At the VASP (LDA) level, the Tl knock-out event in GaAs at −1% lattice strain shows an e-beam energy at the onset of atomic displacement of 696 keV, a Frenkel-pair formation energy EFP of 5.05 eV, a return barrier Eb of 0.303 eV and a volume change due to lattice relaxation around the pair of -4.79 Å3.